Calculated properties

Ir$_2$SnPb$_7$ (Cm, no. 8), +1% biaxial strain in the (001) plane by r²SCAN -> average DOS within approximately ±0.2 eV of the Fermi level 0.421 states/eV per atom, ΔE vs. the undeformed cell 2.298 meV per atom, average in-plane stress (tensile positive) 1.295 GPa
Hf$_6$Al$_2$PN (C2/m, no. 12) by r²SCAN -> average DOS within approximately ±0.2 eV of the Fermi level 0.469 states/eV per atom